Formula	Space group	Case	Method	Result
Ga₆Al₂N₇P	P3m1	As dopant on a N site (site 3 of 7), 14.3% As	rev-vdW-DF2	density of states within about 0.4 eV of the Fermi energy 0.085 states/eV per atom
CaMg2LaAg4	R-3m	-	hybrid DFT (HSE06)	density of states within about 0.4 eV of the Fermi energy 0.477 states/eV per atom
Co5Pd3	I4/mmm	neutral Co vacancy (next to 8 Co and 4 Pd), 32-atom cell	DFT-PBEsol	density of states within about 0.4 eV of the Fermi energy 1.155 states/eV per atom; spin polarization near the Fermi level -71.57 %; total magnetization of the cell 38.3 Bohr magnetons; largest atomic spin magnetic moment 1.907 Bohr magnetons
RuIr₂Cu₂Al₄	C2	-	HISS	density of states within about 0.4 eV of the Fermi energy 0.493 states/eV per atom
Cr₇Se₈	C2/m	S dopant on a Se site (site 1 of 3), 1 in 16	DFT-PBEsol	density of states within about 0.4 eV of the Fermi energy 0.637 states/eV per atom; spin polarization near the Fermi level 4.31 %; total magnetization of the cell 7.032 Bohr magnetons; largest atomic spin magnetic moment 2.964 Bohr magnetons
PtPd₉Bi₂	P4/mmm	Ni dopant on a Pd site (site 2 of 4), 1 in 18	DFT (r2SCAN)	density of states within about 0.4 eV of the Fermi energy 0.965 states/eV per atom
MgTaRh₂	P4/mmm	Nb dopant on a Ta site, 1 in 8	DFT-PBEsol	density of states within about 0.4 eV of the Fermi energy 0.619 states/eV per atom
Co4NiCu	P-6	Mn substituting for Cu, 1 in 6	DFT (r2SCAN)	density of states within about 0.4 eV of the Fermi energy 0.781 states/eV per atom; spin polarization near the Fermi level -62.14 %; largest atomic spin magnetic moment 3.243 Bohr magnetons